Calculated properties

baddeleyite (zirconia), Ga-on-Zr substitution, defects of charge -1, no scattering by free electrons or holes, mean over crystal directions / HSE06 (partly with r2SCAN force constants) + T-matrix and Boltzmann transport (remark: the same calculation in r2SCAN missed its lab check on dopants that give free carriers; the defect's scattering is probably a little low; the host's anharmonic force constants fit less well than usual) / lattice thermal conductivity (LTC) with 1 × 10^17 defects/cm^3 at T = 300 K: 11.1 W/mK / phonon thermal conductivity at 300 K and a defect density of 1 × 10¹⁸ cm⁻³: 11.1 W/mK / lattice thermal conductivity at 300 K for a defect concentration of 1 × 10¹⁹ cm⁻³: 10.9 W/mK / κL at 300 K with 1 × 10²⁰ defects/cm³: 9.54 W/mK / κph (T = 300 K, n_def = 1 × 10²¹ cm⁻³): 5.87 W/mK
cuprite (cuprous oxide), Mg-on-Cu substitution, charge +1, atom: Cu with 2 O at 2.03 to 2.04 Å and 4 Cu at 2.32 to 2.62 Å, 2.8 Å from the defect / DFT (r2SCAN) / QTAIM atomic charge of Cu in the ground state: 0.41 e / change in Cu Bader charge relative to the perfect crystal: -0.14 e
thermal ALD of TaSi2 on Si-terminated TaSi2(10-12) from TaF5, then SiH2I2, doses: 10 Pa for 2 s then 100 Pa for 10 s, with 5 s purges / a mean-field microkinetic model on RPBE//rev-vdW-DF2 (worse than guessing on published processes) (remark: this model missed its lab check; some by-products' volatility is assumed; no growth of TaSi2; that may be false, as this functional puts deposition too far uphill) / net Si growth per cycle at 400 °C: 0.00 atoms/nm² / net Ta growth per cycle at 400 °C: 0.00 atoms/nm²
two-atom system of uncharged Cr and Rb in free space, lowest state identified, negative values mean the rubidium end is negative / scalar-relativistic r2SCAN / μ at 1.2 Å separation: -0.34 D / μ at 1.3 Å separation: -0.19 D / μ at 1.4 Å separation: 0.27 D / μ at 1.5 Å separation: 5.00 D / μ at 1.6 Å separation: 5.26 D / μ at 1.8 Å separation: 5.54 D
gaseous SiHCl3⁺, doublet, cation of: trichlorosilane (TCS) / ωB97X-D3(BJ) / q_Hirshfeld(Si): 0.48 e / q_Hirshfeld(H): 0.01 e / lowest Hirshfeld (stockholder) charge at any one chlorine centre: 0.06 e / highest net charge on an individual chlorine atom from Hirshfeld population analysis: 0.22 e / Si Hirshfeld spin population: 0.01 / H Hirshfeld spin population: 0.00
amorphous Ta2O5 with 4.7 OH per nm², reaction O-HfCl3* + H2O → O-HfCl2(OH)* + HCl (co-reactant's ligand exchange; following O-H* + HfCl4 → O-HfCl3* + HCl; the grafted Hf is bonded to two O and one OH of the surface), 1.27 nm² cell / r2SCAN+rVV10 (remark: not checked against measurements; one patch of a glass that a learned potential made) / precursor-state adsorption energy before reaction (negative = bound): -0.95 eV / overall reaction energy at the best site found, separated reactants to separated products: 0.11 eV
Ru (single atom) / free-standing pristine 1L 1H-MoTe2 / rev-vdW-DF2 on r2SCAN+rVV10 geometries (remark: not checked against measurements; a trap on the path costs more to leave) / barrier to cross the sheet from its landing position: 0.51 eV
tetragonal (P42/nmc) Hf0.5Zr0.5O2 with Y on 6.25% of the cation sites and compensating vacancies on 1.56% of the O sites, clamped to the polar phase's (111) plane at +3% biaxial strain, in its own lowest orientation, one quasi-random Hf15Zr15Y2O63 cell / DFT (LDA) (remark: not checked against measurements; the tetragonal cell is distorted, and is tetragonal only on average) / direction-averaged optical permittivity: 5.21
dissociative electron attachment to gas-phase SiCl2(NH3) yielding Cl⁻ and SiCl(NH3) / ωB97M-V//ωB97X-D3(BJ) (remark: not checked against measurements) / Eth (thermochemical, 0 K): 0.97 eV
ZrO2 (polar orthorhombic Pca2₁) doped with Gd on 6.25% of the cation sublattice and charge-balanced by vacancies on 1.56% of O sites, (111) film with εxx = εyy = 0% in the film plane, one Zr30Gd2O63 SQS supercell, homogeneous reversal via space group Pbcm, O atoms traversing the cation planes / HSE06 on r2SCAN+rVV10 geometries (remark: 4f levels left out) / calculated E_gap (at the transition state): 4.63 eV
cubic diamond (carbon), substitutional Fe, charge state 0, 1×10²⁰ defects per cm³ / PBEsol (partly with r2SCAN force constants) + T-matrix and Boltzmann transport (remark: the same calculation in r2SCAN missed its lab check; from a small supercell, whose images affect the defect strongly) / mean defect scattering rate of 4 THz phonons: 1.1 ns⁻¹ / mean defect scattering rate of 6 THz phonons: 14 ns⁻¹ / mean defect scattering rate of 8 THz phonons: 490 ns⁻¹ / mean defect scattering rate of 12 THz phonons: 73 ns⁻¹ / mean defect scattering rate of 16 THz phonons: 110 ns⁻¹ / mean defect scattering rate of 24 THz phonons: 98 ns⁻¹
a stack of amorphous SiO2 between TaN(001) electrodes with 4.0 more O per nm², interface 2 / DFT-PBEsol (remark: one small model of the interface; the same calculation in HSE06 failed its lab check on electron barriers) / hole barrier height from the Fermi level to the oxide VBM: 3.05 eV